Calculated properties

crystal	space group	method	theoretical density [g cm⁻³]	energy relative to competing phases [meV atom⁻¹]	cohesive energy per atom [eV per atom]
B1 Hg1 O2	C2/c	r2SCAN+rVV10	6.87	33	4.90